bare (001) surface of monoclinic HfO<sub>2</sub>, F atom (bonded to 2 Hf of the surface) of reacted SiF4 (split into F3Si (on Hf and O) and F (on Hf)), surface concentration Γ = 0.95 nm⁻² by HSE06 ΔSCF on r²SCAN+rVV10 geometries (remark: not checked against measurements; the surface is metastable, as it has a lower form; other products may be lower) → F 1s core-level shift (CLS) from the line of F bound to Si in gas-phase SiF<sub>4</sub> -4.01 eV